1. iPrOH adsorbed on bare Rh(111), coverage 1.01 per nm², intact: vdW-DF2 shortest O_ads–Rh_surf bond distance 2.36 Å